Computed values

Crystal & Case & Method & Transition-state Bader charge of the reacting Ir atom [e] & Transition-state Bader charge of the reacting C atom [e] & Transition-state Bader charge of the reacting H atom [e] \\
\hline
bare Ir(111) & reaction Hf(NMe2)4 → C8H23HfN4* + H* (by C-H scission; Hf(NMe2)4 = tetrakis(dimethylamido)hafnium) at a full inhibitor layer of (dimethylamino)trimethylsilane (bound by SiMe3(NMe2) → SiC5H14N* + ½ H2; 1.9 per nm²), 1.59 nm² cell & r2SCAN+rVV10 & 0.00 & 0.36 & 0.02 \\